Compound & Case & Functional & Remark & Result \\
\hline
amorphous SiO2 with 4.1 OH/nm² & band of the N-C stretch of CH2 bonded to C and N (mixed with the N-C stretch of CH3 bonded to N; skeletal bend at Hf bonded to three N and O; one mode per cell) at the reacting site before the step O-H* + O-Hf(NEtMe)3* → (O)2Hf(NEtMe)2* + HNEtMe (earlier: Hf(NEtMe)4 binds at O-H and loses NEtMe as HNEtMe), slab model with a cell area of 1.5 nm² & r²SCAN+rVV10 & one small patch, and a learned potential made the glass & mean bond distance of the stretching bonds 1.459 Å; Cartesian interatomic force constant along the bond 18.5 eV/Å²; participation of the named motion in the band 18 % \\
(2×1) Si(001) with H termination everywhere else & band of the Ge-H stretch of GeH bonded to Ge and Si (one mode per cell) at the reacting site after the step GeH3* → GeH* + H2(g) (at the two atoms of one dimer (Ge-GeH3 and Ge-H)), slab model with a cell area of 2.4 nm² & PBEsol & the product may have lower forms & mean bond distance of the stretching bonds 1.624 Å \\